formula; space group; functional; result
InCu₄Dy; F4̄3m; DFT-r2SCAN; "EFG tensor eigenvalue V_zz for Dy 0.00 ×10²¹ V/m²; EFG tensor eigenvalue V_zz for Cu -5.54 ×10²¹ V/m²; η of the EFG at Cu 0.00; Cu NQCC (absolute value) 29.5 MHz; highest pure quadrupole resonance frequency of copper 14.7 MHz; EFG tensor eigenvalue V_zz for In 0.00 ×10²¹ V/m²"
Ta2Nb3; Fmmm; DFT-r2SCAN; "EFG tensor eigenvalue V_zz for Ta 3.29 ×10²¹ V/m²; η of the EFG at Ta 0.16; Ta NQCC (absolute value) 252 MHz; highest pure quadrupole resonance frequency of tantalum 53.9 MHz"
Pu₂YK₃O₉; C2; r2SCAN+U; "EFG tensor eigenvalue V_zz for Y -1.68 ×10²¹ V/m²; η of the EFG at Y 0.67"
C₁₃H₁₃Cl₃N₂OPt; P1̄; r2SCAN+rVV10; "EFG tensor eigenvalue V_zz for O -17.2 ×10²¹ V/m²; η of the EFG at O 0.23; O NQCC (absolute value) 10.6 MHz; highest pure quadrupole resonance frequency of oxygen 3.16 MHz"
RhFeCaGe₂; I4̄m2; DFT-r2SCAN; "EFG tensor eigenvalue V_zz for Ca -1.42 ×10²¹ V/m²; η of the EFG at Ca 0.26; Ca NQCC (absolute value) 1.40 MHz; highest pure quadrupole resonance frequency of calcium 0.298 MHz; EFG tensor eigenvalue V_zz for Fe -1.90 ×10²¹ V/m²; η of the EFG at Fe 0.37"
InPb₂LiI₆; R3; r2SCAN+rVV10; "EFG tensor eigenvalue V_zz for Li 0.00 ×10²¹ V/m²; EFG tensor eigenvalue V_zz for In 0.42 ×10²¹ V/m²; η of the EFG at In 0.00; In NQCC (absolute value) 7.79 MHz; highest pure quadrupole resonance frequency of indium 1.30 MHz"
La₄SrN₅; Immm; DFT-r2SCAN; "EFG tensor eigenvalue V_zz for Sr 4.94 ×10²¹ V/m²; η of the EFG at Sr 0.91; Sr NQCC (absolute value) 36.4 MHz; highest pure quadrupole resonance frequency of strontium 5.64 MHz"
CaTlRbI₄; I4mm; r2SCAN+rVV10; "EFG tensor eigenvalue V_zz for Ca -0.41 ×10²¹ V/m²; η of the EFG at Ca 0.00; Ca NQCC (absolute value) 0.404 MHz; highest pure quadrupole resonance frequency of calcium 0.087 MHz"